the reaction SiCl3CH2CHCH2* → SiCl2CH2CHCH2* + Cl* on Si-terminated CoSi2(111) by RPBE//rev-vdW-DF2 (remark: the reactant is unbound in this method, so this means little) => activation energy from the adsorbed reactant 1.22 eV
the reaction CHOH* → COH* + H* on Ni-terminated δ-Ni2Si(100) (axes b < a < c) by rev-vdW-DF2 (remark: this method missed its lab check) => activation energy from the adsorbed reactant 0.70 eV
SiH$_3$Cl* → SiH$_2$Cl* + H* on the Si-terminated tetragonal MoSi$_2$(112) surface by optB88-vdW//rev-vdW-DF2 (remark: the same calculation in rev-vdW-DF2 missed its lab check) => activation energy from the adsorbed reactant 0.41 eV, transition-state energy relative to the gas-phase reactant 0.01 eV
breakdown of CH$_3$NH already adsorbed on ruthenium (10-11) into CH$_3$* and NH* by RPBE//rev-vdW-DF2 => activation energy from the adsorbed reactant 1.32 eV
Mo(NH)(OH)(ad) → Mo(H$_2$O)N(ad) step on the Mo/N termination of β-Mo$_2$N(001) by r²SCAN+rVV10//rev-vdW-DF2 (remark: the same calculation in rev-vdW-DF2 missed its lab check) => activation energy from the adsorbed reactant 2.42 eV
the reaction SiF2I* → SiFI* + F* on Si-terminated PtSi(011) (axes b < a < c) by r²SCAN+rVV10//rev-vdW-DF2 (remark: the same calculation in rev-vdW-DF2 missed its lab check) => activation energy from the adsorbed reactant 0.65 eV
*SiHBr$_2$ → *SiHBr + *Br over Mo(111) by r²SCAN+rVV10//rev-vdW-DF2 (remark: the same calculation in rev-vdW-DF2 missed its lab check; a reactant or product has no intact minimum; further bonds break past the saddle) => activation energy from the adsorbed reactant 0.17 eV
Al(CH$_3$)$_3$* → Al(CH$_3$)$_2$* + CH$_3$* on Al/Sc-terminated Al$_3$Sc(111) with 10.3 Sc/nm² preadsorbed, supercell area of 1.16 nm² by optB88-vdW//rev-vdW-DF2 (remark: the same calculation in rev-vdW-DF2 missed its lab check on clean surfaces' barriers; the surface itself rearranges; the program warned about an electronic state; the barrier may be too high, as the path starts above the reactants' lowest state) => activation energy from the adsorbed reactant 0.52 eV
TiNF$_2$* → TiNF* + F* on N/Ti-terminated TiN(100) by r²SCAN+rVV10//rev-vdW-DF2 (remark: the same calculation in rev-vdW-DF2 missed its lab check) => activation energy from the adsorbed reactant 2.16 eV
Al(CH$_3$)F* → Al(CH$_3$)* + F* on Al/Co-terminated CoAl(110) by rev-vdW-DF2 (remark: this method missed its lab check) => activation energy from the adsorbed reactant 0.60 eV
reaction Al(dmap)(CH3)2* → Al(dmap)(CH3)* + CH3* on Al/Ni-terminated NiAl(110), dmap: 1-dimethylamino-2-propoxide by rev-vdW-DF2 (remark: this method missed its lab check) => activation energy from the adsorbed reactant 0.41 eV, transition-state energy relative to the gas-phase reactant -1.02 eV
the reaction Ru(Me-amd)2* → Ru(Me-amd)* + Me-amd* on Ru/Si-terminated CsCl-type RuSi(110), Me-amd: N,N'-dimethylacetamidinate by r²SCAN+rVV10//rev-vdW-DF2 (remark: the same calculation in rev-vdW-DF2 missed its lab check; the barrier may be far too high, as the path may not begin at the reactant's lowest pose) => activation energy from the adsorbed reactant 1.16 eV
the reaction BCl2* → BCl* + Cl* on Cu(111) by RPBE//rev-vdW-DF2 => activation energy from the adsorbed reactant 0.30 eV
the reaction C2H4* → CH2CH* + H* on Rh(111) precovered with 4.0 CH per nm², 1.01 nm² cell by rev-vdW-DF2 (remark: this method missed its lab check on clean surfaces' barriers) => activation energy from the adsorbed reactant 0.34 eV, E$_a$ of the reverse step, with the products adsorbed apart as the reference 0.45 eV, coverage-induced shift of the transition-state energy from its clean-surface value, both relative to the gas phase 0.08 eV
WO(OH)* → WO$_2$* + H* on the Si-terminated tetragonal WSi$_2$(112) surface by r²SCAN+rVV10//rev-vdW-DF2 (remark: the same calculation in rev-vdW-DF2 missed its lab check) => activation energy from the adsorbed reactant 1.09 eV
reaction Hacac* → acac* + H* on Al-terminated RuAl(100), Hacac: acetylacetone (enol), acac: acetylacetonate by optB88-vdW//rev-vdW-DF2 (remark: the same calculation in rev-vdW-DF2 missed its lab check) => activation energy from the adsorbed reactant 1.20 eV, transition-state energy relative to the gas-phase reactant -1.58 eV
reaction AlH(N(CH3)3)* → Al(N(CH3)3)* + H* on Al-terminated Al3Ti(110) by RPBE//rev-vdW-DF2 (remark: the saddle has no imaginary mode on a rigid slab) => activation energy from the adsorbed reactant 0.50 eV
the reaction ScI3* → ScI2* + I* on Sc/Si-terminated ScSi(010) (axes c < a < b) by r²SCAN+rVV10//rev-vdW-DF2 (remark: the same calculation in rev-vdW-DF2 missed its lab check) => activation energy from the adsorbed reactant 0.64 eV, transition-state energy relative to the gas-phase reactant -3.79 eV
reaction cyclo[CH2CH2CH2CH2CH2CH2]* → cyclo[CH2CH2CH2CH2CH2CH]* + H* on Al-terminated γ-TiAl(110) by RPBE//rev-vdW-DF2 (remark: the reactant is unbound in this method, so this means little) => activation energy from the adsorbed reactant 1.74 eV
splitting of AlH(CH$_3$)F* into AlHF* + CH$_3$* on the mixed aluminum/rhodium-terminated RhAl(110) surface by optB88-vdW//rev-vdW-DF2 (remark: the same calculation in rev-vdW-DF2 missed its lab check) => activation energy from the adsorbed reactant 0.83 eV, transition-state energy relative to the gas-phase reactant -1.83 eV
PH$_3$* → PH$_2$* + H* on Al/Ir-terminated IrAl(110) by RPBE//rev-vdW-DF2 => activation energy from the adsorbed reactant 0.41 eV, transition-state energy relative to the gas-phase reactant -0.89 eV
scission of CH$_3$NH* into CH$_2$NH* and H* on Si-terminated MnP-type RhSi(011) (cell axes ordered b < a < c) by rev-vdW-DF2 (remark: this method missed its lab check) => activation energy from the adsorbed reactant 0.89 eV
NH$_2$* dissociation to NH* and H* on NiSi(010) with mixed Ni/Si termination (indexed with b < a < c) by RPBE//rev-vdW-DF2 => activation energy from the adsorbed reactant 1.14 eV
SiF$_3$I_ad → SiF$_3$_ad + I_ad on TiSi$_2$(021) (C49 phase, Si termination, axes b > c > a) by rev-vdW-DF2 (remark: this method missed its lab check) => activation energy from the adsorbed reactant 0.28 eV, transition-state energy relative to the gas-phase reactant -0.02 eV